Calculated properties

- gaseous Hf(GeH3)(NMe2)3⁻, doublet, anion of: tris(dimethylamido)(germyl)hafnium: ωB97X-D3(BJ) (remark: the ion is at best metastable) zero-point vibrational energy 7.179 eV
- indium zinc oxide (amorphous, 5 In per 1 Zn), O atom (bonded to 3 In and 1 Zn; 3.26 Å from the defect) at an O vacancy holding one H (charge +1; as H on metal; the missing O was bonded to 4 In; nearest metals In at 2.1 Å, In at 2.2 Å, In at 2.2 Å, In at 2.4 Å and In at 3.8 Å): DFT (r2SCAN) (remark: such values missed their lab check; a learned potential made the glass; includes a lasting rearrangement of the glass) C_Q(¹⁷O) -3.24 MHz, ηQ 0.58
- LaCl3(10-10), reaction La(N2H4)* + N2H4(g) → La(N2H4)2* at a top La atom (originally bonded to 8 Cl), in-plane supercell area: 1.96 nm2: HSE06-D3(BJ)//r2SCAN+rVV10 (remark: not checked against measurements; a state may be metastable) reaction energy for uptake of the ligand -0.76 eV
- exchange reaction SiH3Br(g) + AlH3(g) → SiH4(g) + AlH2Br(g): transition-state theory with Eckart tunneling on CCSD(T)//ωB97X-D3(BJ) (remark: not checked against measurements; overstated, as the saddle lies below the reactants; its basis overbinds saddles with such heavy atoms, so the barrier is probably too low) log10(k∞/cm³ molecule⁻¹ s⁻¹) at 100 °C -13.9, log10(k∞/cm³ molecule⁻¹ s⁻¹) at 200 °C -13.6, log10(k∞/cm³ molecule⁻¹ s⁻¹) at 300 °C -13.4, log10(k∞/cm³ molecule⁻¹ s⁻¹) at 400 °C -13.2
- parallel-stacked bilayer GaSe in the AbbA BccB configuration, under -2% biaxial strain, stacking listed bottom to top, anions in uppercase: optB86b-vdW (remark: not checked against measurements; sensitive to the choice of valence shells) interlayer separation measured between the facing planes of atoms 3.250 Å
- gallium nitride, B_Ga-Li_i, charge +1, Cs symmetry, local vibrational mode: the highest of 9: HSE06 at r2SCAN's lattice harmonic wavenumber ν̃ 876 cm^-1
- HfZrO4 (Pc), Ga on Hf's site next to Si on Hf's site, polar orthorhombic phase, Hf and Zr in alternate (001) planes, charge -1, C1 symmetry, local vibrational mode: the highest of 3, mainly a stretch of O-Si: DFT (r2SCAN) (remark: its lab check passed, but had no case like this) harmonic wavenumber ν̃ 906 cm^-1, harmonic vibrational frequency with silicon-30 substituted for the defect's silicon-28 atom 896 cm^-1, harmonic wavenumber after ¹⁶O → ¹⁸O isotopic substitution of one oxygen atom 1.64 Å from the defect's silicon 891 cm^-1
- otherwise H-covered 4H-SiC(0001) with bilayer steps, reaction H(g) + SiH2Cl* → SiH2* + HCl(g) (abstraction by a radical) at a surface C atom at a step's edge, a neighbouring C bears H, 2.62 nm² cell: r2SCAN+rVV10 (remark: this method missed its lab check on barriers) ΔE‡ (from the adsorbed state) 0.56 eV, ETS − E(separated reactants) 0.36 eV, activation energy of the reverse reaction starting from the adsorbed products 0.47 eV, max(Ej − Ei) over all states i and later states j of the reaction path, including the desorbed state 0.56 eV
- amorphous In-Ga-Zn oxide (In:Ga:Zn = 5:1:6), Ga atom (bonded to 4 O; 2.71 Å from the defect) at interstitial H (charge +1; as a hydroxyl; nearest metals In at 2.5 Å, In at 2.6 Å, In at 2.7 Å, Ga at 2.7 Å and Zn at 3.0 Å): HSE06 on r2SCAN geometries (remark: such values missed their lab check; a learned potential made the glass; the sign means little, as η is near 1) ⁷¹Ga quadrupolar coupling constant C_Q 18.0 MHz
- O vacancy (V_O) near the interface in Al-doped HfO2 on SiO2 on Si(001), 0.2 Å into the amorphous HfO2 from interface 3, the second interface of SiO2 with HfO2, total charge 0, reaction: the O vacancy + H2 → 2 H on its cations: hybrid DFT (HSE06) (remark: one path at one site in one model; not checked against measurements) forward activation energy 0.38 eV, reverse barrier 0.34 eV, energy change of the reaction (products minus reactants) 0.04 eV
- indium gallium oxide (amorphous, 3 In per 1 Ga), O atom (of a hydroxyl; neighbours Ga at 2.08 Å (which has 6 O), In at 2.14 Å (5 O), Ga at 2.16 Å (5 O); H at 0.992 Å; 0.99 Å from the defect) at interstitial H (charge +1; as a hydroxyl; nearest metals In at 2.6 Å, Ga at 2.6 Å, Ga at 2.7 Å, In at 2.9 Å and In at 2.9 Å): HSE06 on r2SCAN geometries (remark: such values missed their lab check; a learned potential made the glass) C_Q(¹⁷O) -4.78 MHz, ηQ 0.46
- gaseous SiF3(dmp), name: (3-dimethylaminopropyl)trifluorosilane: G0W0@ωB97X-D3(BJ)//ωB97X-D3(BJ) ionization energy of occupied level 19, counted from the highest, degenerate levels grouped 17.3 eV, ionization energy of occupied level 20, counted from the highest, degenerate levels grouped 17.8 eV, ionization energy of occupied level 21, counted from the highest, degenerate levels grouped 18.7 eV, ionization energy of occupied level 22, counted from the highest, degenerate levels grouped 19.6 eV
- an adatom of Cl on free-standing monolayer WS2 (2H) under 4% biaxial tension: hybrid DFT (HSE06) (remark: such sites, shapes and spins missed their lab check) total spin moment, charge state +1 0.0 Bohr magnetons, distance from Cl to the nearest S atom, charge state q = +1 2.01 Å, out-of-plane height of Cl above the monolayer's outer atomic plane in the +1 charge state 1.87 Å, Bader charge of the Cl atom in charge state +1 -0.15 e, total spin moment, charge state 0 1 Bohr magnetons, distance from Cl to the nearest S atom, charge state q = 0 2.49 Å
- gas-phase dissociative ionization e⁻ + Hf(OMe)3(OSiMe3) → Hf(OMe)2(OSiMe3)⁺ (rearranged) + OCH3 + 2 e⁻: PBE0-D3(BJ)//ωB97X-D3(BJ) (remark: not checked against measurements) 0 K thermochemical threshold energy 10.51 eV
- MoS2 6-layer with stacking sequence AbA/BcB/AbA/CaC/AbA/BcB, site order: bottom to top, uppercase = anion: r2SCAN+rVV10 (remark: not checked against measurements) mean on-site electrostatic potential of layer 2 with respect to that of layer 1 (layers labeled from the bottom) -45.5 mV, electron transfer into layer 2 from the underlying layer 1 1.69 ×10¹² cm⁻², mean on-site electrostatic potential of layer 3 with respect to that of layer 2 (layers labeled from the bottom) 55.2 mV, electron transfer into layer 3 from the underlying layer 2 -1.77 ×10¹² cm⁻², mean on-site electrostatic potential of layer 4 with respect to that of layer 3 (layers labeled from the bottom) 55.5 mV, electron transfer into layer 4 from the underlying layer 3 -1.79 ×10¹² cm⁻²
- reaction Rh(EtCp)(chd)* → Rh(chd)* + (EtCp)* on Rh(211) precovered with 7.9 O per nm², 1.78 nm² cell, chd: 1,3-cyclohexadiene: optB88-vdW//rev-vdW-DF2 (remark: the same calculation in rev-vdW-DF2 missed its lab check on clean surfaces' barriers; the layer rearranges into a higher form than its reference, and a lower one may exist; an adsorbate's ring lies on the surface, and has nearly left its metal; a lower path may have been missed) ETS − EIS, with the adsorbed reactant as initial state 0.63 eV